Simulation summary

Calculations on trigonal CSc6Sn2 in P-3m1, no. 164 (on the lattice of Sc6Sn2O) with DFT-r2SCAN yield a ρ(300 K) of 67.4 μΩ-cm.
Calculations on tetragonal AgCaIn in I4/mmm, no. 139 with DFT-r2SCAN yield a ρ(300 K) of 16.0 μΩ-cm.
With DFT-r2SCAN, we obtain for cubic AlCuPdZr in F-43m, no. 216 (on the lattice of ZrIrPdAl) a ρ(300 K) of 47.1 μΩ-cm.
Calculations on cubic RhSnZn in F-43m, no. 216 (on the lattice of AgZnSn) with DFT-PBEsol yield a ρ(300 K) of 15.1 μΩ-cm.
With DFT-r2SCAN, we obtain for orthorhombic Au2Zn in Cmc21, no. 36 a ρ(300 K) of 10.7 μΩ-cm.
Calculations on tetragonal BLaRu2Si2 in P4/mmm, no. 123 with DFT-PBEsol yield a ρ(300 K) of 25.2 μΩ-cm.
With DFT-PBEsol, we obtain for hexagonal AlTi2 in P63/mmc, no. 194 a ρ(300 K) of 54.1 μΩ-cm.
With DFT-PBEsol, we obtain for tetragonal MgNb2Si2 in P4/mbm, no. 127 a ρ(300 K) of 30.6 μΩ-cm.
With DFT-PBEsol, we obtain for cubic CuHfInPt in F-43m, no. 216 a ρ(300 K) of 51.9 μΩ-cm.
Calculations on tetragonal ZnZr in P4/mmm, no. 123 with DFT-r2SCAN (remark: doubtful) yield a ρ(300 K) of 28.0 μΩ-cm.
Calculations on tetragonal AgCuPtZn in P4mm, no. 99 with DFT-r2SCAN yield a ρ(300 K) of 5.1 μΩ-cm.
With DFT-PBEsol, we obtain for trigonal CN5Nb4V2 in P3m1, no. 156 a ρ(300 K) of 23.9 μΩ-cm.
With DFT-PBEsol, we obtain for Ru3Ir in Pmm2 a ρ(300 K) of 6.9 μΩ-cm.
Calculations on tetragonal Au2InPd in I-4m2, no. 119 with DFT-PBEsol yield a ρ(300 K) of 9.4 μΩ-cm.
Calculations on tetragonal Al2CuNi3Ti2 in P-4m2, no. 115 with DFT-PBEsol yield a ρ(300 K) of 43.2 μΩ-cm.
With DFT-r2SCAN, we obtain for tetragonal GaZnZr4 in I422, no. 97 a ρ(300 K) of 55.2 μΩ-cm.